a fit to the RPA's screening (on r2SCAN's bands) gives LiBaSr2CuSc2O5Te2 [I-4m2] a range-separation parameter of the model dielectric function of 1.31 Å⁻¹.
r2SCAN predicts that CuSc7Zr8N16 [I4/mmm] has a ΔHf of -2.0 eV atom⁻¹.